Computed values

3C-silicon carbide (F-43m), Mn atom occupying a C lattice site, charge +2, 3 unpaired electrons, Mn relaxed off the site, like an interstitial beside a vacancy, no free-carrier scattering by PBEsol (partly with r2SCAN force constants) + T-matrix and Boltzmann transport (remark: the same calculation in r2SCAN missed its lab check on dopants that give free carriers; the defect's scattering is probably a little low; leaves out scattering by the defect's spin or reorientation; may not be converged in the phonon mesh; rough, as it's largely extrapolated to long waves; from a small supercell, whose images affect the defect strongly) => κ_lat(300 K) at a defect concentration of 1×10²¹ cm⁻³ 55.5 W/mK
α-aluminum oxide (R-3c), Ag atom occupying an Al lattice site, charge -2, Ag relaxed off the site, no free-carrier scattering, 1e20 defects/cm³, averaged over directions by HSE06 (partly with r2SCAN force constants) + T-matrix and Boltzmann transport (remark: the same calculation in r2SCAN missed its lab check on dopants that give free carriers; the defect's scattering is probably a little low; may not be converged in the phonon mesh) => lattice thermal conductivity at 300 K with a boundary scattering length of 20 nm 10.1 W/mK, lattice thermal conductivity at 300 K with a boundary scattering length of 100 nm 15.1 W/mK, lattice thermal conductivity at 300 K with a boundary scattering length of 1000 nm 20.6 W/mK